(100)-oriented BaIn$_2$Te$_4$ surface (I422) by r2SCAN+rVV10 -> surface energy 0.31 J/m^2
ZrCoSi (Pnma), (210) surface by r2SCAN meta-GGA -> surface energy 2.17 J/m^2